{"formula": "amorphous HfO2 with 6.7×10¹⁴ OH/cm²", "case": "reaction O-H* + ZnEt2 → O-ZnEt* + C2H6 (ZnEt2 = diethylzinc) at a full inhibitor layer of aniline (bound by aniline + OH* → C6H6N* + H2O; 4.2 per nm²), less one molecule per cell,, 1.19 nm² periodic slab, gas held at 10 Pa", "xc": "transition-state theory on ωB97M-V//r²SCAN+rVV10", "remark": "not checked against measurements; one patch of a glass that a learned potential made; with estimated vibrations", "Arrhenius activation energy of the surface reaction starting from the adsorbed state at 250 °C [eV]": 0.59, "common logarithm of the forward reaction rate coefficient (per second, from the adsorbed state) at 250 °C": 6.0, "base-10 logarithm of the reverse rate coefficient in s⁻¹ at 250 °C": -2.7, "log10 of the reaction probability at 250 °C": -3.5}